First-principles data

optB88-vdW//r²SCAN+rVV10 predicts that the reaction FC6H4NH2* → FC6H4NH2 at a full inhibitor layer of FC6H4NH2 (bound by FC6H4NH2 + OH* → C6H5NF* + H2O; 3.3 per nm²) on amorphous HfO₂ with 6.7 OH/nm² (surface cell area 1.19 nm²) (remark: r2SCAN+rVV10 missed its lab check on layers' densities and losses; one patch of a glass that a learned potential made) has an energy change of reaction, with the products still adsorbed of -0.06 eV, a reaction energy to the separated products of 1.33 eV and a by-product desorption energy of 1.40 eV. r²SCAN+rVV10 predicts that the reaction [C4H7O2]* + MoO2Cl2 → Cl* + [C4H7O2]MoO2Cl* at a full inhibitor layer of butanoic acid (bound by nPrCOOH → C4H7O2* + ½ H2; 5.6 per nm²), less one molecule per cell, on bare TiN(100) (1.78 nm² cell) (remark: not checked against measurements; in the adsorbed product the ligand only bridges to the surface) has an adsorbed-product state energy with respect to the isolated reactants of -2.17 eV.